formula & space group & system & theory & remark & lowest eigenvalue of the elastic dipole tensor in charge state 0 (positive for lattice expansion) [eV] & median of the three elastic dipole tensor eigenvalues for the defect with charge 0 (positive when the crystal tends to expand) [eV] & largest principal value of the elastic dipole tensor in charge state 0 (positive for lattice expansion) [eV] \\
\hline
4H-SiC & P63mc & As on Si's site next to Be on Si's site, in its lowest form at each charge & HSE06 & not checked against measurements & 0.3 & 2.9 & 3.1 \\
monoclinic hafnium oxide & - & aluminum atom occupying a hafnium lattice site neighboring an aluminum atom occupying a hafnium lattice site, lowest formation energy configuration for each q & HSE06 & not checked against measurements & -28.7 & -11.8 & -0.4 \\